triclinic C₃₀H₃₄ [P1̄, no. 2]; r2SCAN+rVV10; nearest-neighbour bond length d(C–H) 1.08 Å; smallest carbon–carbon separation d_min 1.21 Å
hexagonal Al₅Sr₂Ba [P6₃/mmc, no. 194]; DFT (r2SCAN); smallest aluminum–aluminum separation d_min 2.72 Å; nearest-neighbour bond length d(Sr–Al) 3.41 Å; nearest-neighbour bond length d(Ba–Al) 3.74 Å
hexagonal Ir₆CoCr [P6̄m2, no. 187]; DFT (r2SCAN); nearest-neighbour bond length d(Co–Ir) 2.65 Å; nearest-neighbour bond length d(Cr–Ir) 2.65 Å
BaZn3Al2 [Cmcm]; DFT (r2SCAN); smallest zinc–zinc separation d_min 2.58 Å; nearest-neighbour bond length d(Zn–Al) 2.59 Å; nearest-neighbour bond length d(Ba–Zn) 3.43 Å
monoclinic ThGeN [P2₁/m, no. 11]; DFT (r2SCAN); nearest-neighbour bond length d(Th–N) 2.34 Å; smallest germanium–germanium separation d_min 2.44 Å
Pd6GaGe [I-42m]; DFT (r2SCAN); nearest-neighbour bond length d(Pd–Ge) 2.48 Å; nearest-neighbour bond length d(Pd–Ga) 2.53 Å
hexagonal GaAgMg [P6̄m2, no. 187]; DFT (r2SCAN); nearest-neighbour bond length d(Ag–Ga) 2.60 Å; nearest-neighbour bond length d(Mg–Ag) 3.02 Å
monoclinic Ru₂Ta₆Ti [C2/m, no. 12]; DFT (r2SCAN); smallest tantalum–tantalum separation d_min 2.73 Å; nearest-neighbour bond length d(Ti–Ru) 2.73 Å; nearest-neighbour bond length d(Ta–Ru) 2.75 Å
orthorhombic Pd₃Sr₂Si₅ [Ibam, no. 72]; DFT (r2SCAN); nearest-neighbour bond length d(Pd–Si) 2.48 Å; smallest silicon–silicon separation d_min 2.49 Å; nearest-neighbour bond length d(Sr–Si) 3.18 Å
rhombohedral ZnPt₂Ba [R3̄m, no. 166]; DFT (r2SCAN); nearest-neighbour bond length d(Pt–Zn) 2.62 Å; nearest-neighbour bond length d(Ba–Pt) 3.14 Å
hexagonal Ga₃IrCa₂ [P6₃/mmc, no. 194]; DFT (r2SCAN); nearest-neighbour bond length d(Ir–Ga) 2.65 Å; nearest-neighbour bond length d(Ca–Ga) 3.08 Å
cubic Np₂C₃ [I4̄3d, no. 220]; DFT (r2SCAN); smallest carbon–carbon separation d_min 1.38 Å; nearest-neighbour bond length d(Np–C) 2.49 Å
tetragonal SnCo₅Sc₂Si₂ [P4/mbm, no. 127]; DFT (r2SCAN); nearest-neighbour bond length d(Co–Si) 2.23 Å; nearest-neighbour bond length d(Co–Sn) 2.65 Å; nearest-neighbour bond length d(Sc–Si) 2.68 Å
orthorhombic Al₈Ir₂Mn [Immm, no. 71]; DFT (r2SCAN); nearest-neighbour bond length d(Mn–Al) 2.58 Å; nearest-neighbour bond length d(Ir–Al) 2.59 Å
full-Heusler InZrNi₂; DFT (r2SCAN); nearest-neighbour bond length d(Ni–In) 2.71 Å; nearest-neighbour bond length d(Ni–Zr) 2.71 Å
trigonal PuRbCl₆ [P3̄1c, no. 163]; r2SCAN+rVV10; nearest-neighbour bond length d(Pu–Cl) 2.51 Å; nearest-neighbour bond length d(Rb–Cl) 3.31 Å
orthorhombic In₂Zn₃Au₈ [Cmmm, no. 65]; DFT (r2SCAN); nearest-neighbour bond length d(Au–Zn) 2.64 Å; nearest-neighbour bond length d(Au–In) 2.85 Å
hexagonal WCs₆P₄ [P6₃mc, no. 186]; r2SCAN+rVV10; nearest-neighbour bond length d(W–P) 2.31 Å; nearest-neighbour bond length d(Cs–P) 3.47 Å
monoclinic CrZn₂Tl₂Se₄ [C2/m, no. 12]; r2SCAN+rVV10; nearest-neighbour bond length d(Zn–Se) 2.42 Å; nearest-neighbour bond length d(Cr–Se) 2.59 Å; nearest-neighbour bond length d(Tl–Se) 3.28 Å
tetragonal ScNd₂Si₂ [P4/mbm, no. 127]; DFT (r2SCAN); smallest silicon–silicon separation d_min 2.46 Å; nearest-neighbour bond length d(Sc–Si) 2.96 Å; nearest-neighbour bond length d(Nd–Si) 3.08 Å
orthorhombic Sn₂Mg₅ [Cmcm, no. 63]; DFT (r2SCAN); nearest-neighbour bond length d(Mg–Sn) 2.87 Å
tetragonal AgAcOSe [P4/nmm, no. 129]; DFT (r2SCAN); nearest-neighbour bond length d(Ac–O) 2.48 Å; nearest-neighbour bond length d(Ag–Se) 2.77 Å
orthorhombic Cd₂HgO₃ [Imm2, no. 44]; DFT (r2SCAN); nearest-neighbour bond length d(Cd–O) 2.19 Å; nearest-neighbour bond length d(Hg–O) 2.26 Å
monoclinic AgBa₆O₂ [C2/c, no. 15]; r2SCAN+rVV10; nearest-neighbour bond length d(Ba–O) 2.48 Å; nearest-neighbour bond length d(Ba–Ag) 3.29 Å
C16H20O3 [P-1]; r2SCAN+rVV10; nearest-neighbour bond length d(H–O) 0.98 Å; nearest-neighbour bond length d(C–H) 1.08 Å; nearest-neighbour bond length d(C–O) 1.24 Å; smallest carbon–carbon separation d_min 1.37 Å
orthorhombic Zn₅Ni₆Mn [Cmmm, no. 65]; DFT (r2SCAN); nearest-neighbour bond length d(Ni–Zn) 2.48 Å; nearest-neighbour bond length d(Mn–Ni) 2.50 Å
orthorhombic IrSc₃Ge₂ [Pnma, no. 62]; DFT (r2SCAN); nearest-neighbour bond length d(Ir–Ge) 2.53 Å; nearest-neighbour bond length d(Sc–Ir) 2.65 Å
HfRh2Sn2 [Pmmn]; DFT (r2SCAN); nearest-neighbour bond length d(Rh–Sn) 2.67 Å; nearest-neighbour bond length d(Hf–Rh) 2.70 Å
rhombohedral CoFe₂Y [R3̄m, no. 166]; DFT (r2SCAN); nearest-neighbour bond length d(Fe–Co) 2.44 Å; nearest-neighbour bond length d(Y–Fe) 2.97 Å; nearest-neighbour bond length d(Y–Co) 2.98 Å
monoclinic SnThTl₂S₄ [P2/m, no. 10]; r2SCAN+rVV10; nearest-neighbour bond length d(Th–S) 2.75 Å; nearest-neighbour bond length d(Sn–S) 2.89 Å; nearest-neighbour bond length d(Tl–S) 3.17 Å
monoclinic Hf₆GaN₃ [P2₁/m, no. 11]; DFT (r2SCAN); nearest-neighbour bond length d(Hf–N) 2.18 Å; nearest-neighbour bond length d(Ga–Hf) 2.71 Å
tetragonal Cu₂VNbSi₄ [P4mm, no. 99]; DFT (r2SCAN); nearest-neighbour bond length d(Cu–Si) 2.39 Å; smallest silicon–silicon separation d_min 2.49 Å; nearest-neighbour bond length d(V–Si) 2.55 Å; nearest-neighbour bond length d(Nb–Si) 2.63 Å